First-principles data

DFT-r2SCAN gives a Ga atom (neighbours O at 1.86, 1.88, 1.89, 2.02 and 2.08 Å; nearest metal Ga at 3.03 Å; 2.83 Å from the defect) at interstitial H (charge +1; as a hydroxyl; nearest metals Ga at 2.5 Å, In at 2.7 Å, Ga at 2.8 Å, Zn at 2.8 Å and In at 2.9 Å) in amorphous multicomponent oxide with In, Ga and Zn cations in a mole ratio of 2:2:1 (remark: such values missed their lab check; a learned potential made the glass) a ⁷¹Ga quadrupolar coupling constant C_Q of -19.6 MHz and an electric field gradient asymmetry parameter of 0.85.
r²SCAN + T-matrix and Boltzmann transport gives a Sn substitutional on Al (SnAl) in α-alumina (R-3c) (charge +1, no free-carrier scattering, 1e20 defects/cm³, averaged over directions) (remark: this method missed its lab check on dopants that give free carriers) a κL (300 K, defect mass perturbation only) of 30.2 W m-1 K-1.
DFT-r2SCAN gives oxygen vacancy in amorphous In–Zn–O (In:Zn = 5:1) (174-atom sample no. 1, Fermi level at the conduction band minimum, against ½O2) (remark: a learned potential made the glass; not checked against measurements) a formation energy E^f[X^q] of the lowest-energy site, q = +2 of 0.98 eV.
LAK ΔSCF on r²SCAN geometries gives an In atom (neighbours O at 2.13, 2.23, 2.24, 2.25, 2.26 and 2.29 Å; nearest metal Ga at 3.34 Å; 2.57 Å from the defect) at interstitial H (charge +1; as a hydroxyl; nearest metals In at 2.6 Å, Zn at 2.6 Å, In at 2.6 Å, In at 2.6 Å and In at 2.7 Å) in amorphous multicomponent oxide with In, Ga and Zn cations in a mole ratio of 5:1:3 (remark: not checked against measurements; a learned potential made the glass; without the cell's charged background, about 0.2 eV higher per unit of positive charge) a ΔBE(In 3d) relative to the In mean in the defect-free film of 0.32 eV.
r²SCAN + T-matrix and Boltzmann transport predicts that Zr on B's site in zinc-blende BP (F-43m) (charge +1, Zr relaxed off the site, no free-carrier scattering) (remark: this method missed its lab check on dopants that give free carriers) has a defect density required to reduce the lattice thermal conductivity by 10% at 300 K of 9.1e+17 cm⁻³ and a defect density required to reduce the lattice thermal conductivity by 50% at 300 K of 2e+19 cm⁻³.
r²SCAN+rVV10 predicts that MoCl5 adsorbed on a full inhibitor layer of aniline (bound by aniline → C6H6N* + H*; 2.7 per nm²) on bare NiSi(010), in the setting Pnma, whose b is the shortest axis (1.13 nm² cell) (remark: not checked against measurements; the slab has a lower form) has a molecular ΔE_ads (negative for binding) of -2.66 eV.
r²SCAN+rVV10//rev-vdW-DF2 predicts that the reaction BH2OCH(CH2N(CH3)2)(CH3)* → BHOCH(CH2N(CH3)2)(CH3)* + H* on Ni(111) (remark: not checked against measurements) has a surface reaction energy ΔE, each adsorbate in its own cell of -0.30 eV.
DFT-r2SCAN predicts that the F–O complex (F(i)–O(i)) in zinc-blende Si0.5Ge0.5 (an ordered alloy, charge -1, Cs symmetry, local vibrational mode: the highest of 7 found about its light atoms, mainly a stretch of Si-O) (remark: the defect has a further local mode, which wasn't calculated) has a kinetic energy distribution (KED) fraction for the O atom in the defect of 0.73, a squared amplitude of the normalized mass-weighted eigenvector on a Si atom 1.63 Å from the defect O of 0.26 and an angle between ⟨111⟩ and the displacement of the defect O atom of 19 deg.
RPBE on rescaled r²SCAN cells predicts that a-TiN (without spin) (remark: not checked against measurements; a learned potential made the glass) has a density of 4.62 g/cm^3.
harmonic transition-state theory on optB88-vdW//rev-vdW-DF2 predicts that CH2CCHC* → CH2CCC* + H* on the Sc/Si-terminated ScSi(010) surface (lattice constants c < a < b) (remark: the same calculation in rev-vdW-DF2 missed its lab check on barriers) has a log10 of the forward rate constant in s⁻¹ at 200 °C of 2.3, a log10 of the forward rate constant in s⁻¹ at 300 °C of 4.2, a log10 of the forward rate constant in s⁻¹ at 400 °C of 5.5 and a log10 of the reverse rate coefficient in s⁻¹ per surface site at 300 °C, for unit coverages of the reacting species of 4.6.
ωB97M-V/C-PCM//B3LYP-D4 with no outer waters predicts that the aqueous-phase ligand substitution [Cd(H2O)7]²⁺ + C3H3N2⁻ → [Cd(C3H4N2)(OH)(H2O)4]⁺ + 2 H2O (ligand, in any protonation state: imidazole) (remark: the same calculation in ωB97M-V/SMD missed its lab check) has a log10 of the stability constant at 25 °C of 14.7.
r²SCAN-D4//rev-vdW-DF2 predicts that solid Co(hmds)(tmeda)(C4H14NSi2) (C4H14NSi2 has SMILES C[SiH](C)[N-][SiH](C)C) (molecular crystal, space group P21, 2 formula units per primitive cell) (remark: the same calculation in rev-vdW-DF2 missed its lab check on differences between like compounds) has a magnitude of the static lattice energy (vibrations neglected) of 127.5 kJ/mol, a subl. enthalpy (298 K, ΔE_static − 2RT approximation) of 122.5 kJ/mol and a static sublimation energy (D4 dispersion term only) of 86.4 kJ/mol.
rev-vdW-DF2 predicts that CH3CH(CH3)NH2 on the Al-terminated (001) surface of θ-phase CuAl2 has a shortest interfacial N–Al bond, adsorbate N to surface Al of 2.07 Å, a d_C–C of the adsorbed species of 1.52 Å and a C–N bond distance in the adsorbate of 1.50 Å.
ωB97M-V/SMD//B3LYP-D4 predicts that the aqueous cleavage of the Si-H bond of Si(OSiH3)3-H (a cluster model of silicon's native oxide) by OH⁻ (3 further explicit waters, etchant at 1 mol/L, associative path) (remark: this method missed its lab check) has a Gibbs energy ΔG of the post-reactive complex relative to the reactants at infinite separation (25 °C) of -108.4 kJ/mol.
RPBE//rev-vdW-DF2 predicts that H2 adsorbed on Mo(110) precovered with 8.9 Cl per nm² (1.12 nm² cell) (remark: a rough estimate, and no saddle) has an energy required to push the molecule through the adsorbed layer, relative to the gas of 0.85 eV.
DFT-r2SCAN gives an In atom (bonded to 5 O; 3.00 Å from the defect) at an O vacancy (charge +2; the missing O was bonded to 2 In and 1 Ga; nearest metals In at 2.4 Å, Ga at 2.6 Å, Ga at 2.8 Å, In at 3.0 Å and Ga at 3.2 Å) in amorphous multicomponent oxide with In, Ga and Zn cations in a mole ratio of 1:2:1 (remark: not checked against measurements; a learned potential made the glass; without the cell's charged background, about 0.2 eV higher per unit of positive charge; with the core hole its sign may differ) an In 1s binding energy shift in the initial-state approximation, relative to the In mean in the pristine film of 0.22 eV and an initial-state contribution to the In 1s binding energy shift, referenced to the same atom with no defect present of 0.20 eV.
B3LYP-D4/C-PCM with no outer waters gives [Mo(NO3)(H2O)5]²⁺ in aqueous solution (octahedral, quartet, ligand bound by 1 O; ligand, in any protonation state: nitrate) a d(O–H) of the most positively charged hydrogen of 0.974 Å, a ZPE of 369.8 kJ/mol and a coordination number of Mo of 6.
PBEsol on r²SCAN+rVV10 geometries predicts that SrTiO3 with the perovskite structure ((110) film at +1% biaxial strain, space group Cc, pseudocubic axes a ≤ b) (remark: not checked against measurements; its symmetry isn't settled) has a mean Born dynamical charge of strontium in the a direction of 2.54 e, an average Born effective charge of Sr along the b axis of 2.54 e, a mean Z*cc(Sr) of 2.56 e, a mean Born dynamical charge of titanium in the a direction of 7.11 e, an average Born effective charge of Ti along the b axis of 7.11 e and a mean Z*cc(Ti) of 6.57 e.
r²SCAN + defect scattering theory gives a substitutional Y impurity (YW) in tungsten (W) (Im-3m) (remark: spin-orbit coupling would change it) a residual resistivity increase per at.% of defects, dilute limit of 4.51 μΩ cm per at.%.
PBE0-D3(BJ)//ωB97X-D3(BJ) gives the gas-phase dissociative ionization e⁻ + nPrSH → nPr⁺ (rearranged) + SH + 2 e⁻ (parent molecule: 1-propanethiol) (remark: not checked against measurements) a minimum energy thermochemically required for the reaction at 0 K of 10.28 eV.
DFT (LDA) predicts that Si-alloyed polar Pca2₁ Hf0.5Zr0.5O2 with Si on 3.12% of cation sites (stress-free, one quasi-random Zr16Hf15SiO64 cell) has a tr(ε^S)/3 (static, relative) of 22.8, a low-frequency dielectric constant along [100], the long axis, at constant strain of 20.1, a static dielectric constant along b at fixed strain of 24.5 and a static k value along the polar c axis at fixed strain of 23.6.
DFT-r2SCAN gives the Al–C complex (AlSi–CO) in quartz (silica) (P3221) (charge +3, C1 symmetry, local vibrational mode: the only one, mainly a stretch of O-C) (remark: the structure may be metastable in r2SCAN) a kinetic energy distribution (KED) fraction for the C atom in the defect of 0.59, a fraction of the mode's kinetic energy on one O atom 1.12 Å from the defect C atom of 0.41 and a tilt of the defect C atom's oscillation direction away from the c-axis of 49 deg.
DFT-HSE06 predicts that an O dangling bond (backed by one Ge) near the interface of GeO2 on Ge(001) (model 2) (4.3 Å into the amorphous GeO2 from interface 2) (remark: one site in one model; one charge is only metastable; this method missed its lab check) has a thermodynamic charge-state transition energy (0/-1) from the top of the germanium valence band of -1.03 eV, a trap depth below the Ge conduction band, 0/-1 transition of 1.69 eV, a 0/-1 CTL referenced to the VBM of amorphous GeO2 of 2.28 eV and a thermodynamic transition level (0/-1), energy below the conduction band minimum of amorphous GeO2 of 2.90 eV.
CCSD(T)//ωB97X-D3(BJ) gives the process e⁻ + RhF2(NH2) → RhF2 + NH2⁻ (dissociative attachment, gas phase) (remark: not checked against measurements; a ground state's spin is unsure) a minimum energy thermochemically required for the reaction at 0 K of 1.17 eV.
ωB97M-V//ωB97X-D3(BJ) gives gaseous ZnMe2(PMe3) (name: dimethyl(trimethylphosphine)zinc) a P 3p character of the orbital vacated on vertical ionization of 37 %, a C 2p character of the orbital vacated on vertical ionization of 32 %, a P 3s character of the orbital vacated on vertical ionization of 10 %, a H 1s character of the orbital vacated on vertical ionization of 8 %, a Zn 3d character of the orbital vacated on vertical ionization of 5 % and an RMS radius of the vertically ionized orbital of 2.2 Å.
r²SCAN+rVV10 predicts that the N-site O impurity paired with one Al vacancy at the (11-20) wall between 180° domains in wurtzite AlN (the armchair inversion boundary, charge -2, defect at (0.333, 0.667, 0) and (-0.333, 0.333, 0) of the non-polar parent's cell, one defect per 107 Å² of wall, wall moving held flat) (remark: not checked against measurements; uncorrected for its images' field, which can attract the wall) has an overall energy barrier for the domain wall to pass the defect, easier direction of 2.446 eV and an overall energy barrier for the domain wall to pass the defect, harder direction of 2.530 eV.
r²SCAN+rVV10 on rescaled rev-vdW-DF2 geometries gives chlorine incorporated at one Al lattice site 2.9 Å beneath the NiAl(100) surface (Al-terminated) (remark: the same calculation in rev-vdW-DF2 missed its lab check on pure metals; run without spin, though it may be magnetic) an energy of segregation from the corresponding site 5.7 Å deep to this site (negative if favorable) of -0.49 eV.
HSE06-D3(BJ)//r²SCAN+rVV10 predicts that the reaction GeH4(g) → GeH3* + H* (dissociative adsorption; GeH3 goes to the Ge atom and H to the Ga atom) at the two atoms of one dimer (bare Ge and bare Ga) on adsorbate-free Ge(001)-(2×1) (2.56 nm² cell) (remark: r2SCAN+rVV10 missed its lab check on barriers; a lower path may exist) has a forward reaction barrier from the adsorbed state of 0.88 eV, an ETS relative to separated reactants of 0.41 eV, an activation energy of the reverse reaction of 1.61 eV and an energetic span δE, max(Ej − Ei) with state j after state i of 0.88 eV.
CCSD(T)//PBE0-D3(BJ) predicts that the gas-phase reaction CF3CHCHC(CF3)O → CF3CHCHCO + CF3 (remark: not checked against measurements) has a molar enthalpy of reaction at 298 K of 339.3 kJ/mol.
ωB97M-V//ωB97X-D3(BJ) predicts that gaseous ReO(NH2) (name: amidooxorhenium) has an Eel(quintet) − Eel(triplet) of 0.53 eV.
HSE06 on r²SCAN geometries predicts that an O atom (bonded to 4 Zn; 2.68 Å from the defect) at an O vacancy holding two H (charge 0; as two H on metals; the missing O was bonded to 1 In and 3 Zn; nearest metals Zn at 2.0 Å, Zn at 2.1 Å, In at 2.4 Å, Zn at 2.6 Å and Zn at 2.6 Å) in In-Zn-O in the amorphous phase (In:Zn at. ratio 1:5) (remark: such values missed their lab check; a learned potential made the glass) has an electric quadrupole coupling constant C_Q of the O-17 nucleus of 2.13 MHz.
r²SCAN+rVV10 gives lone Ag adatom on a suspended h-BN sheet, one layer thick, with a tetravacancy of one N and its three neighbours, its 6 edge atoms replaced by O (at the transition state for passing through) an atom-to-midplane distance of the sheet of 0.00 Å, a Bader effective charge of Ag, positive for electron loss of 0.25 e, a Hirshfeld spin moment of Ag of 0.46 μB, a total magnetic moment of 1 μB, a nearest-neighbor Ag–O distance of 2.58 Å and a nearest-neighbor Ag–B distance of 2.96 Å.